Simulation summary

When potassium hexafluororhodate(IV) in P-3m1, no. 164 is calculated with DFT (PBEsol), the net magnetization is 0.1 μ_B/atom. We ran r2SCAN meta-GGA on RhCo in R-3m, no. 166 and found that its net magnetization is 1.4 μ_B/atom.